According to HSE06 ΔSCF on r2SCAN geometries, a Zn atom (neighbours O at 1.90, 1.96, 2.02 and 2.08 Å; nearest metal Ga at 2.93 Å; 3.48 Å from the defect) at interstitial H (charge +1; as a hydroxyl; nearest metals Zn at 2.3 Å, In at 2.6 Å, Ga at 2.7 Å, In at 2.7 Å and In at 2.9 Å) in amorphous In-Ga-Zn oxide (In:Ga:Zn = 4:1:1) (remark: not checked against measurements; a learned potential made the glass; includes a lasting rearrangement of the glass; without the cell's charged background, about 0.2 eV higher per unit of positive charge) has a zinc 2p core-level binding energy minus its mean value in the film without defects of 0.35 eV. According to HSE06 ΔSCF on r2SCAN geometries, a Zn atom (neighbours O at 1.86, 2.01, 2.03 and 2.12 Å; nearest metal Ga at 2.77 Å) in amorphous InGaZnO4 (defect-free, quenched sample 1) (remark: not checked against measurements; a learned potential made the glass) has a zinc 2p core-level binding energy minus its mean value in the film without defects of 0.63 eV. According to r2SCAN ΔSCF, a Zn atom (neighbours O at 1.94, 2.10 and 2.13 Å; H at 1.68 Å; nearest metal Zn at 2.71 Å; 1.68 Å from the defect) at interstitial H (charge -1; as H on metal; nearest metals Zn at 1.7 Å, Zn at 2.0 Å, Zn at 2.2 Å, Zn at 3.0 Å and Ga at 3.2 Å) in a-GaZnO (Ga:Zn = 1:5) (remark: not checked against measurements; a learned potential made the glass; usually not the lowest form at this charge; without the cell's charged background, about 0.2 eV higher per unit of positive charge) has a zinc 2p core-level binding energy minus its mean value in the film without defects of 0.03 eV. According to LAK ΔSCF on r2SCAN geometries, a Zn atom (neighbours O at 1.90, 1.91 and 1.95 Å; H at 1.85 Å; nearest metal In at 3.04 Å; 1.85 Å from the defect) at an O vacancy holding two H (charge +2; as one H on metal and a hydroxyl; the missing O was bonded to 2 In and 2 Zn; nearest metals Zn at 1.9 Å, In at 2.0 Å, In at 2.3 Å, Zn at 3.0 Å and Zn at 3.5 Å) in a-InZnO (In:Zn = 1:2) (remark: not checked against measurements; a learned potential made the glass; without the cell's charged background, about 0.2 eV higher per unit of positive charge) has a zinc 2p core-level binding energy minus its mean value in the film without defects of 0.35 eV. At the HSE06 ΔSCF on r2SCAN geometries level, O on N's site next to Zn on Ga's site in wurtzite GaN (P63mc) (charge 0, atom: Zn with 3 N at 1.98 Å and 1 O at 2.19 Å, part of the defect) (remark: such values missed their lab check, which had only other elements) shows a Zn 2p XPS chemical shift vs. Zn on the Ga site (q = -1) of 0.93 eV. At the PBEsol ΔSCF on HSE06 geometries level, a Zn atom (bonded to 5 O at 1.98 to 2.25 Å; 6.8 Å into the amorphous InGaZnO4 from the interface) in a stack of amorphous HfO2 on amorphous InGaZnO4 (remark: atoms' shifts narrowly missed their lab check; one small model of the interface) shows a Zn 2p chemical shift from the average binding energy in the bulk-like region of the amorphous InGaZnO<sub>4</sub> of -0.01 eV, an initial-state Zn 2p CLS (vs. a-InGaZnO<sub>4</sub> interior average) of -0.11 eV and a final-state contribution to the Zn 2p core-level shift relative to the mean line inside the amorphous InGaZnO<sub>4</sub> of 0.10 eV. At the HSE06 ΔSCF on r2SCAN geometries level, a Zn atom (neighbours O at 1.87, 1.96, 2.05 and 2.17 Å; nearest metal Zn at 2.96 Å) in a-InZnO (In:Zn = 1:1) (pristine, quenched model 4) (remark: not checked against measurements; a learned potential made the glass) shows a zinc 2p core-level binding energy minus its mean value in the film without defects of -0.14 eV. According to LAK ΔSCF on r2SCAN geometries, a random atom in amorphous Ga-Zn oxide (Ga:Zn = 2:1) (defect-free) (remark: not checked against measurements; a learned potential made the glass) has a ΔBE(Zn 2p) relative to the Zn mean in the defect-free film (max of 4 sites) of 0.10 eV and a 1σ width of the Zn 2p core-level shift (CLS) distribution for 4 sites of 0.12 eV. At the r2SCAN ΔSCF level, substitutional Al on the Zn site (Al<sub>Zn</sub>) in B4 zinc oxide (charge +1, atom: Zn with 4 O at 1.95 to 2.05 Å, 3.2 Å from the defect) (remark: such values missed their lab check, which had only other elements) shows a Zn 2p core-level shift relative to the perfect crystal of 0.59 eV, an initial-state component of the zinc 2p XPS chemical shift, referenced to the defect-free host of 0.56 eV and a core-hole screening component of the zinc 2p XPS chemical shift vs. the defect-free crystal of 0.03 eV. According to r2SCAN ΔSCF, a Zn atom (neighbours O at 1.87, 1.89 and 1.94 Å; nearest metal Ga at 2.94 Å; 2.23 Å from the defect) at interstitial H (charge +1; as a hydroxyl; nearest metals Zn at 2.2 Å, Zn at 2.5 Å, In at 2.6 Å, In at 2.8 Å and In at 2.8 Å) in amorphous indium gallium zinc oxide with an atomic ratio of In:Ga:Zn = 1:1:2 (remark: not checked against measurements; a learned potential made the glass; without the cell's charged background, about 0.2 eV higher per unit of positive charge) has a zinc 2p core-level binding energy minus its mean value in the film without defects of 0.50 eV. At the LAK ΔSCF on r2SCAN geometries level, a Zn atom (neighbours O at 1.89, 1.90 and 1.98 Å; nearest metal Ga at 2.71 Å; 2.4 Å from the defect) at an O vacancy (charge +2; the missing O was bonded to 1 Ga and 3 Zn; nearest metals Zn at 1.9 Å, Zn at 2.4 Å, Ga at 2.8 Å, Zn at 3.0 Å and Zn at 3.1 Å) in amorphous In-Ga-Zn oxide (In:Ga:Zn = 1:3:6) (remark: not checked against measurements; a learned potential made the glass; without the cell's charged background, about 0.2 eV higher per unit of positive charge) shows a zinc 2p core-level binding energy minus its mean value in the film without defects of 0.47 eV. According to HSE06 ΔSCF on r2SCAN geometries, F on O's site next to Zn on In's site in bixbyite In2O3 (Ia-3) (charge 0, on the In site with 6 O at 2.13 to 2.23 Å, atom: Zn with 5 O at 2.04 to 2.23 Å and 1 F at 2.61 Å, part of the defect) (remark: such values missed their lab check, which had only other elements) has a Zn 2p XPS chemical shift vs. Zn on the In site (q = -1) of 0.61 eV. According to HSE06 ΔSCF on r2SCAN geometries, a Zn atom (neighbours O at 1.87, 1.93, 2.04 and 2.14 Å; nearest metal Ga at 2.83 Å; 2.54 Å from the defect) at an O vacancy (charge +2; the missing O was bonded to 1 Ga and 2 Zn; nearest metals Zn at 2.1 Å, Ga at 2.5 Å, Zn at 2.5 Å, Ga at 2.6 Å and Ga at 3.7 Å) in amorphous Ga-Zn oxide (Ga:Zn = 1:2) (remark: not checked against measurements; a learned potential made the glass; without the cell's charged background, about 0.2 eV higher per unit of positive charge) has a zinc 2p core-level binding energy minus its mean value in the film without defects of 0.56 eV. At the HSE06 ΔSCF on r2SCAN geometries level, a Zn atom (neighbours O at 1.88, 1.90 and 2.39 Å; H at 1.75 Å; nearest metal Zn at 2.70 Å; 1.75 Å from the defect) at an O vacancy holding one H (charge +1; as H on metal; the missing O was bonded to 2 In and 2 Zn; nearest metals In at 2.1 Å, Zn at 2.2 Å, In at 2.5 Å, Zn at 2.7 Å and Zn at 2.7 Å) in a-InZnO (In:Zn = 1:3) (remark: not checked against measurements; a learned potential made the glass; without the cell's charged background, about 0.2 eV higher per unit of positive charge) shows a zinc 2p core-level binding energy minus its mean value in the film without defects of 1.07 eV. According to r2SCAN ΔSCF, a Zn atom (neighbours O at 1.88, 1.94 and 2.11 Å; H at 1.62 Å; nearest metal Zn at 2.72 Å; 1.62 Å from the defect) at interstitial H (charge -1; as H on metal; nearest metals Zn at 1.6 Å, In at 2.0 Å, Zn at 3.0 Å, Ga at 3.1 Å and Zn at 3.2 Å) in amorphous indium gallium zinc oxide with an atomic ratio of In:Ga:Zn = 5:1:6 (remark: not checked against measurements; a learned potential made the glass; usually not the lowest form at this charge; without the cell's charged background, about 0.2 eV higher per unit of positive charge) has a zinc 2p core-level binding energy minus its mean value in the film without defects of 0.08 eV. At the r2SCAN ΔSCF level, a Zn atom (neighbours O at 1.93, 1.96, 1.99 and 2.00 Å; nearest metal Zn at 2.94 Å; 2.61 Å from the defect) at interstitial H (charge +1; as a hydroxyl; nearest metals Zn at 2.6 Å, In at 2.8 Å, Zn at 2.8 Å, In at 2.9 Å and Ga at 3.0 Å) in amorphous indium gallium zinc oxide with an atomic ratio of In:Ga:Zn = 5:1:3 (remark: not checked against measurements; a learned potential made the glass; includes a lasting rearrangement of the glass; without the cell's charged background, about 0.2 eV higher per unit of positive charge) shows a zinc 2p core-level binding energy minus its mean value in the film without defects of 0.16 eV. According to r2SCAN ΔSCF, a Zn atom (with a share of the trapped electrons; neighbours O at 2.00, 2.00 and 2.04 Å; nearest metal Zn at 2.56 Å; 1.87 Å from the defect) at an O vacancy (charge 0; the missing O was bonded to 4 Zn; nearest metals Zn at 1.7 Å, Zn at 1.9 Å, Zn at 2.1 Å, Zn at 2.8 Å and Zn at 2.9 Å) in a-InZnO (In:Zn = 1:5) (remark: not checked against measurements; a learned potential made the glass; it may ionize in a larger cell) has a zinc 2p core-level binding energy minus its mean value in the film without defects of -0.45 eV. According to HSE06 ΔSCF on r2SCAN geometries, a Zn atom (neighbours O at 1.95, 1.98, 2.06 and 2.17 Å; nearest metal Zn at 2.72 Å; 2.54 Å from the defect) at an O vacancy (charge +2; the missing O was bonded to 3 In and 1 Zn; nearest metals Zn at 2.5 Å, In at 2.6 Å, In at 2.7 Å, In at 2.7 Å and In at 3.0 Å) in a-InZnO (In:Zn = 5:1) (remark: not checked against measurements; a learned potential made the glass; without the cell's charged background, about 0.2 eV higher per unit of positive charge) has a zinc 2p core-level binding energy minus its mean value in the film without defects of 0.93 eV. According to HSE06 ΔSCF, a Zn atom (bonded to 4 O at 1.88 to 2.13 Å; 2.2 Å from the defect's centre; 4.3 Å into the amorphous InGa3Zn2O8 from the interface) at an O vacancy (charge +2; 2.5 Å into the amorphous InGa3Zn2O8 from the interface) in a stack of amorphous HfO2 on amorphous InGa3Zn2O8 (remark: atoms' shifts narrowly missed their lab check; one small model of the interface; includes a wider rearrangement of the stack) has a Zn 2p core-level shift (CLS) referenced to the same atom in the defect-free cell of 1.06 eV. According to LAK ΔSCF on r2SCAN geometries, a Zn atom (neighbours O at 1.92, 1.94 and 1.96 Å; H at 1.72 Å; nearest metal Zn at 2.87 Å; 1.72 Å from the defect) at an O vacancy holding one H (charge +1; as H on metal; the missing O was bonded to 2 In and 2 Zn; nearest metals Zn at 1.8 Å, Zn at 1.9 Å, In at 2.2 Å, In at 2.6 Å and Ga at 3.4 Å) in amorphous indium gallium zinc oxide with an atomic ratio of In:Ga:Zn = 2:1:2 (remark: not checked against measurements; a learned potential made the glass; without the cell's charged background, about 0.2 eV higher per unit of positive charge) has a zinc 2p core-level binding energy minus its mean value in the film without defects of 0.36 eV. At the HSE06 ΔSCF on r2SCAN geometries level, a Zn atom (neighbours O at 1.96, 1.97 and 1.99 Å; H at 1.70 Å; nearest metal Ga at 2.98 Å; 1.7 Å from the defect) at an O vacancy holding two H (charge +2; as one H on metal and a hydroxyl; the missing O was bonded to 1 In, 1 Ga and 2 Zn; nearest metals Zn at 1.7 Å, Ga at 2.0 Å, Zn at 2.1 Å, In at 3.0 Å and Ga at 3.4 Å) in amorphous indium gallium zinc oxide with an atomic ratio of In:Ga:Zn = 3:1:2 (remark: not checked against measurements; a learned potential made the glass; includes a lasting rearrangement of the glass; without the cell's charged background, about 0.2 eV higher per unit of positive charge) shows a zinc 2p core-level binding energy minus its mean value in the film without defects of 0.63 eV. At the r2SCAN ΔSCF on HSE06 geometries level, a Zn atom (bonded to 1 H at 1.80 Å and 3 O at 1.90 to 2.15 Å; bonded to the added H; 0.1 Å into the amorphous InGaZn4O7 from the interface) at an O vacancy with added 2 H (charge +2; 0.1 Å into the amorphous Al2O3 from the interface) in a stack of amorphous Al<sub>2</sub>O<sub>3</sub>/amorphous InGaZn<sub>4</sub>O<sub>7</sub> heterostructure (remark: atoms' shifts narrowly missed their lab check; one small model of the interface; includes a wider rearrangement of the stack; atoms move off their sites) shows a Zn 2p core-level shift (CLS) referenced to the same atom in the defect-free cell of 0.72 eV. At the r2SCAN ΔSCF level, a Zn atom (neighbours O at 1.95, 1.95, 2.17, 2.17 and 2.21 Å; nearest metal Ga at 2.94 Å) in amorphous indium gallium zinc oxide with an atomic ratio of In:Ga:Zn = 1:3:2 (pristine, quenched model 2) (remark: not checked against measurements; a learned potential made the glass) shows a zinc 2p core-level binding energy minus its mean value in the film without defects of 0.12 eV. According to HSE06 ΔSCF on r2SCAN geometries, the metal atom (of those within 4 Å) whose 1s level changes most at interstitial H (charge +1) in amorphous In-Ga-Zn oxide (In:Ga:Zn = 4:2:3) (remark: not checked against measurements; a learned potential made the glass; without the cell's charged background, about 0.2 eV higher per unit of positive charge; some sites include a lasting rearrangement of the glass) has an avg. ΔBE(Zn 2p) (11 Zn sites, vs. mean Zn BE of the defect-free film) of 0.31 eV, a Zn 2p binding energy minus its mean value in the defect-free film (minimum over 11 Zn sites) of -0.03 eV and a maximum ΔE<sub>B</sub>(Zn 2p) over 11 Zn-occupied sites, referenced to the mean for Zn in the defect-free film of 0.75 eV.